First-principles data

compound & space group & case & theory & remark & highest phonon wavenumber at q = 0 (without LO–TO splitting) [cm^-1] \\
\hline
aluminum tantalate & #13 & - & PET-OMAD-S (machine-learned potential) & without LO-TO splitting & 840 \\
BaIrF6 & R-3m & +1.5% biaxial strain in the (11-20) plane & DFT-r2SCAN & doubtful: the cells may be in different spin or electronic states, so their differences needn't come from the stated change; without LO-TO splitting & 619 \\